Task: estimate the r2SCAN+rVV10 result for amorphous Y50Zr50 oxide (remark: a learned potential made the glass).
Answer: harmonic heat capacity (100 K) 0.184 J/(g K), harmonic heat capacity (150 K) 0.286 J/(g K), harmonic heat capacity (200 K) 0.362 J/(g K), harmonic heat capacity (250 K) 0.416 J/(g K), harmonic heat capacity (300 K) 0.455 J/(g K) and harmonic heat capacity (400 K) 0.501 J/(g K)

Q: What does r2SCAN+rVV10 give for Ge₁₆Te₉Se₇₅ glass (at.%) (remark: a learned potential made the glass)?
A: The harmonic heat capacity (500 K) is 0.297 J/(g K) and the harmonic heat capacity (600 K) is 0.299 J/(g K).

Task: estimate the r2SCAN+rVV10 result for amorphous B55Si24N21 at 2.446 g/cm³ (remark: a learned potential made the glass; the alloy has partly unmixed).
Answer: harmonic heat capacity (500 K) 1.23 J/(g K) and harmonic heat capacity (600 K) 1.32 J/(g K)

Task: estimate the r2SCAN+rVV10 result for ZnO–In₂O₃–WO₃ glass (70.6 mol% ZnO, 17.6 mol% In₂O₃, 11.8 mol% WO₃) (remark: a learned potential made the glass).
Answer: Cahill-Pohl minimum thermal conductivity at 300 K 0.87 W/(m K), Cahill-Pohl minimum thermal conductivity at high temperature 0.96 W/(m K), longitudinal speed of sound 4.74 km/s and transverse speed of sound 2.34 km/s